PET-OMAD-S (machine-learned potential) run on Li2AuGa intermetallic (F-43m, cubic), neutral antisite lithium on the gallium sublattice, pure-element reservoirs, 32-atom supercell finished: E_f = 0.64 eV
PET-OMat-S (machine-learned potential) run on 1T-tantalum disulfide (P-3m1, trigonal) (remark: doubtful: it includes the strain energy of another functional's geometry) finished: heat of formation = -1.03 eV/atom [experiment: TaS2 (phase not stated): formation enthalpy -354 kJ/mol (298.15 K)]
PET-OMat-S (machine-learned potential) run on MnFe3 intermetallic (C2/m, monoclinic), (010)-oriented surface, 6.0 Å slab finished: surface energy per unit area = 2.60 J/m^2
DFT-LDA run on potassium lanthanum titanium oxide (KLaTi2O6) (P4/mmm, tetragonal) finished: length of lattice vector a = 3.852 angstrom, length of lattice vector c = 7.747 angstrom
PBEsol0 run on ordered Si0.875Ge0.125 (P-43m, cubic) finished: computed band gap = 1.77 eV
DFT (PBE) run on 1T-tin disulfide, antimony at the tin position, -1.2% biaxial strain in the (0001) plane, 1/9 doping (remark: doubtful) finished: net μ_spin per cell = 0.307 μ_B, largest atomic spin magnetic moment = 0.042 μ_B
r2SCAN meta-GGA run on L10 NiCo finished: net magnetic moment μ = 1.28 μ_B/atom [experiment: Co0.5Ni0.5 (alloy, fcc, Fm-3m): saturation moment per atom 1.173 μB (298 K)]
optB86b-vdW run on AlGaPAs (R3m, rhombohedral), neutral phosphorus interstitial, pure-element reservoirs, 28-atom supercell (remark: doubtful: it includes the strain energy of another functional's geometry) finished: E_f = 3.05 eV
DFT (PBEsol) run on NiCuAl2 intermetallic (P4/mmm, tetragonal), silver at the copper position, dopant: Ag, 12.5% finished: length of lattice vector a = 2.904 angstrom, length of lattice vector c = 5.916 angstrom, average of the 8 shortest interatomic distances from the doping site = 2.627 angstrom, ΔV/V (per-atom volumes) = 1.641 %
DFT (PBE) run on YCoGa5 (P4/mmm), Pd substituting for Co, 1 in 4 finished: DOS near E_F (about ±0.4 eV) = 0.354 states/eV per atom
PBE0@PBE run on GeSiO4 (C2221), (110) surface, 10.0 Å film finished: ionization energy = 9.75 eV
MACE-MPA-0 (machine-learned potential) run on BaSrTiO4 (I4mm), neutral Ba vacancy, 35-atom cell, from the pure elements finished: E_f = 6.61 eV
DFT (PBEsol) run on beta-lithium phosphate (Pmn21, orthorhombic) finished: ε(0) = 5.5
DFT-LDA run on zinc-blende hafnium carbide, (110)-oriented surface, 3.6 Å slab (remark: doubtful: it includes the strain energy of another functional's geometry) finished: surface energy per unit area = 2.18 J/m^2 [experiment: HfC (phase not stated): mean surface energy 1.825 J/m² (1773 K, multiphase equilibrium)]
HSE06@PBE run on yttrium aluminum nitride (YAl2N3) (P21/m, monoclinic), (100)-oriented surface, 11.1 Å slab finished: computed band gap = 0.73 eV
HSE06@PBE run on InLiBr2I2 (P2/m, monoclinic), 2D form, 1-layer (remark: doubtful: the step to a band edge, which was taken from another method's bands, may not hold here) finished: computed band gap = 2.47 eV
optB86b-vdW run on C49 hafnium digermanide finished: DOS near E_F (about ±0.4 eV) = 0.277 states/eV per atom
BLYP run on InCu3O2 (R-3m), (0001) surface, 9.7 Å film (remark: doubtful: it includes the strain energy of another functional's geometry) finished: surface energy per unit area = -0.01 J/m^2
DFT (PBEsol) run on Zr3CN2 (P-3m1, trigonal), neutral vacant nitrogen site, 24 atoms/cell finished: average outward displacement of the defect's nearest neighbors = 0.055 angstrom, maximum host-atom displacement Δr_max = 0.060 angstrom
DFT (PBE) run on TiSi2-type titanium digermanide, (001)-oriented surface, 10.9 Å slab (remark: doubtful: it includes the strain energy of another functional's geometry) finished: surface energy per unit area = 1.46 J/m^2
r2SCAN meta-GGA run on Ni2Ag3 intermetallic, film, in (100) orientation,, about 8 Å thick, with gold in place of the outermost silver finished: net magnetic moment μ = 0.25 μ_B/atom
PBE+D3(BJ) run on NbOBrI (C2, monoclinic) finished: V/N = 25.1 Å3/atom
DFT (PBEsol) run on ordered PtS0.25Se1.75 (Pm, monoclinic), indium at the platinum position (site 3 of 3), on 1 of 8 sublattice sites finished: DOS near E_F (about ±0.4 eV) = 0.236 states/eV per atom
r²SCAN+rVV10 run on YLuB4C4 (P4/m), neutral C interstitial, 40-atom cell, from the pure elements (remark: doubtful: it includes the strain energy of another functional's geometry) finished: E_f = 3.10 eV
r2SCAN meta-GGA run on GaIn4AlTe3Se3, 2D form finished: heat of formation = -0.56 eV/atom
DFT (PBE) run on Li2TaNbO6 (R3), neutral Nb-on-Li antisite (site 1 of 2), 40-atom cell, from the pure elements finished: E_f = 3.02 eV
DFT (PBE) run on zinc-blende indium bismuthide, (110)-oriented surface, 4.8 Å slab finished: average nearest-neighbor distance = 2.931 angstrom, separation of the film's two opposite outermost atomic planes = 3.116 angstrom, minimum nearest-neighbour distance = 2.931 angstrom
vdW-DF-C09 run on HfSTe (P3m1, trigonal), 2D form, number of layers: 2 finished: cleavage energy E_cl = 0.42 J/m^2
MACE-MPA-0 (machine-learned potential) run on indium gallium aluminum phosphide (InGa2Al3P6) (P31m, trigonal) finished: polycrystalline longitudinal sound velocity = 6.535 km s⁻¹, transverse acoustic velocity v_T in polycrystalline form = 3.547 km s⁻¹, Debye temperature from elastic wave velocities = 422.0 K
DFT (PBEsol) run on alpha-tin, (001)-oriented surface, film thickness: 13.1 Å, termination: H finished: ionization energy = 4.64 eV
HSE06 hybrid DFT run on Si3Ge3N8 (R3) finished: computed widest gap in the density of states around E_F = 4.661 eV, computed occupied-unoccupied gap = 4.661 eV
DFT (PBE) run on barium calcium gallium phosphide (BaCaGa4P4) (P-3m1, trigonal) finished: DOS near E_F (about ±0.2 eV) = 0.042 states/eV per atom